Compound & Space group & Theory & Result \\
\hline
zircon-type CeSiO4 & - & r²SCAN & number of 5d electrons per cerium atom in filled states 1.3; cerium 5d band centre (filled states only, valence band top at zero) -2.99 eV; number of 4f electrons per cerium atom in filled states 0.8; cerium 4f band centre (filled states only, valence band top at zero) -1.48 eV; number of 3p electrons per silicon atom in filled states 0.8; silicon 3p band centre (filled states only, valence band top at zero) -3.73 eV \\
La2Pd5Cu2In & P4/mbm & r²SCAN & number of 3d electrons per copper atom in filled states 9.7; EF-referenced center of mass of the occupied Cu 3d partial DOS -3.26 eV; number of 5s electrons per indium atom in filled states 1.2; EF-referenced center of mass of the occupied In 5s partial DOS -5.83 eV; number of 5p electrons per indium atom in filled states 2.2; EF-referenced center of mass of the occupied In 5p partial DOS -2.46 eV \\
Bi2AlS4Cl & C2/m & r2SCAN+rVV10 & number of 3p electrons per chlorine atom in filled states 5.5; chlorine 3p band centre (filled states only, valence band top at zero) -2.32 eV \\
Cs2HgNpCl6 & Pmmn & r2SCAN+rVV10 & number of 5p electrons per cesium atom in filled states 6.0; cesium 5p band centre (filled states only, valence band top at zero) -7.49 eV; number of 5d electrons per mercury atom in filled states 10; mercury 5d band centre (filled states only, valence band top at zero) -4.04 eV; number of 6d electrons per neptunium atom in filled states 2.2; number of 5f electrons per neptunium atom in filled states 3.9 \\
Lu6MoSb2 & P-62m & r2SCAN+rVV10 & number of 5s electrons per antimony atom in filled states 1.4; EF-referenced center of mass of the occupied Sb 5s partial DOS -10.00 eV; number of 5p electrons per antimony atom in filled states 3.8; EF-referenced center of mass of the occupied Sb 5p partial DOS -3.19 eV \\
SrZnCr(PO4)2 & P-1 & r2SCAN+U & number of 3d electrons per zinc atom in filled states 9.9; zinc 3d band centre (filled states only, valence band top at zero) -6.84 eV; number of 3d electrons per chromium atom in filled states 4.4; chromium 3d band centre (filled states only, valence band top at zero) -1.76 eV; number of 3p electrons per phosphorus atom in filled states 1.0; phosphorus 3p band centre (filled states only, valence band top at zero) -7.54 eV \\
Ta4W2Al3C3 & C2/c & r²SCAN & number of 2p electrons per carbon atom in filled states 3.2; EF-referenced center of mass of the occupied C 2p partial DOS -5.73 eV \\
NbCoGa5 & P4/mmm & r²SCAN & number of 4p electrons per gallium atom in filled states 2.1; EF-referenced center of mass of the occupied Ga 4p partial DOS -4.63 eV \\
Na3YBi2Te6 & C2/m & r2SCAN+rVV10 & number of 4d electrons per yttrium atom in filled states 1.8; number of 6s electrons per bismuth atom in filled states 2.0; bismuth 6s band centre (filled states only, valence band top at zero) -10.34 eV; number of 6p electrons per bismuth atom in filled states 2.5; number of 5s electrons per tellurium atom in filled states 1.8; tellurium 5s band centre (filled states only, valence band top at zero) -10.12 eV \\
V6PdGe & Pm-3 & r²SCAN & number of 3d electrons per vanadium atom in filled states 4.0; EF-referenced center of mass of the occupied V 3d partial DOS -1.65 eV; number of 4d electrons per palladium atom in filled states 9.1; EF-referenced center of mass of the occupied Pd 4d partial DOS -4.46 eV; number of 4s electrons per germanium atom in filled states 1.4; EF-referenced center of mass of the occupied Ge 4s partial DOS -9.80 eV \\
Ca3Sn2S7 & Pbam & r²SCAN & number of 5s electrons per tin atom in filled states 1.2; tin 5s band centre (filled states only, valence band top at zero) -8.16 eV; number of 5p electrons per tin atom in filled states 2.0; number of 3p electrons per sulfur atom in filled states 4.9; sulfur 3p band centre (filled states only, valence band top at zero) -1.89 eV \\
MgGa6Sn & Amm2 & r²SCAN & number of 5p electrons per tin atom in filled states 2.5; EF-referenced center of mass of the occupied Sn 5p partial DOS -3.45 eV \\
Pd2Pt6B & Fm-3m & r²SCAN & number of 4d electrons per palladium atom in filled states 9.2; EF-referenced center of mass of the occupied Pd 4d partial DOS -2.36 eV; number of 5d electrons per platinum atom in filled states 8.9; EF-referenced center of mass of the occupied Pt 5d partial DOS -3.23 eV; number of 2p electrons per boron atom in filled states 2.5; EF-referenced center of mass of the occupied B 2p partial DOS -5.98 eV \\
La5As4Br & I4/m & r2SCAN+rVV10 & number of 5d electrons per lanthanum atom in filled states 2.0; EF-referenced center of mass of the occupied La 5d partial DOS -2.88 eV; number of 4f electrons per lanthanum atom in filled states 0.2; EF-referenced center of mass of the occupied La 4f partial DOS -2.11 eV; number of 4s electrons per arsenic atom in filled states 1.5; EF-referenced center of mass of the occupied As 4s partial DOS -10.50 eV \\
Na6PdCl8 & Fm-3m & r²SCAN & number of 4d electrons per palladium atom in filled states 8.6; palladium 4d band centre (filled states only, valence band top at zero) -2.25 eV; number of 3p electrons per chlorine atom in filled states 5.7; chlorine 3p band centre (filled states only, valence band top at zero) -2.44 eV \\
Ca2Ag4InAl3 & P-4m2 & r²SCAN & number of 4d electrons per silver atom in filled states 9.8; EF-referenced center of mass of the occupied Ag 4d partial DOS -5.51 eV; number of 5s electrons per indium atom in filled states 1.3; EF-referenced center of mass of the occupied In 5s partial DOS -5.76 eV; number of 5p electrons per indium atom in filled states 2.6; EF-referenced center of mass of the occupied In 5p partial DOS -2.77 eV \\
C16H20CoN14 & P-1 & r2SCAN+rVV10 & number of 1s electrons per hydrogen atom in filled states 0.6; hydrogen 1s band centre (filled states only, valence band top at zero) -6.75 eV \\
RbHSO4 & Pc & r²SCAN & number of 2p electrons per oxygen atom in filled states 4.9; oxygen 2p band centre (filled states only, valence band top at zero) -2.75 eV \\
soluble anhydrite (CaSO4) & P6_222 & r²SCAN & number of 3p electrons per sulfur atom in filled states 1.2; sulfur 3p band centre (filled states only, valence band top at zero) -6.00 eV; number of 2p electrons per oxygen atom in filled states 5.0; oxygen 2p band centre (filled states only, valence band top at zero) -2.70 eV \\
Ce3SiN5 & I4/mcm & r²SCAN & number of 2p electrons per nitrogen atom in filled states 4.0; EF-referenced center of mass of the occupied N 2p partial DOS -3.28 eV \\
Y4HfAs5 & I4/m & r²SCAN & number of 4d electrons per yttrium atom in filled states 2.0; number of 5d electrons per hafnium atom in filled states 2.8; number of 4s electrons per arsenic atom in filled states 1.5; EF-referenced center of mass of the occupied As 4s partial DOS -11.18 eV; number of 4p electrons per arsenic atom in filled states 3.9; EF-referenced center of mass of the occupied As 4p partial DOS -3.13 eV \\
Ti4Rh3Zn & P4/mmm & r²SCAN & number of 3d electrons per titanium atom in filled states 2.8; EF-referenced center of mass of the occupied Ti 3d partial DOS -2.26 eV; number of 4d electrons per rhodium atom in filled states 8.3; EF-referenced center of mass of the occupied Rh 4d partial DOS -3.43 eV; number of 3d electrons per zinc atom in filled states 9.9; EF-referenced center of mass of the occupied Zn 3d partial DOS -7.32 eV \\
Ca2NiIrSn2 & Ibam & r²SCAN & number of 3d electrons per nickel atom in filled states 9.0; EF-referenced center of mass of the occupied Ni 3d partial DOS -1.85 eV; number of 5d electrons per iridium atom in filled states 8.3; EF-referenced center of mass of the occupied Ir 5d partial DOS -2.77 eV; number of 5s electrons per tin atom in filled states 1.6; EF-referenced center of mass of the occupied Sn 5s partial DOS -7.86 eV \\
BaAu2SnSe4 & I222 & r2SCAN+rVV10 & number of 5p electrons per barium atom in filled states 6.0; barium 5p band centre (filled states only, valence band top at zero) -13.61 eV; number of 5d electrons per gold atom in filled states 9.6; gold 5d band centre (filled states only, valence band top at zero) -3.56 eV; number of 5s electrons per tin atom in filled states 1.3; tin 5s band centre (filled states only, valence band top at zero) -8.74 eV \\